Computed values

Q: What does PBEsol+DMFT give for the orthorhombic Mn2YPN (100) surface (space group Cmcm) (5.4 Å film)?
A: The calculated band gap E_g is 0.00 eV.

Q: What does DFT (r2SCAN) give for the (11-20) surface of CoNiCu2 (space group R-3m) (6.2 Å film)?
A: The WF is 4.48 eV.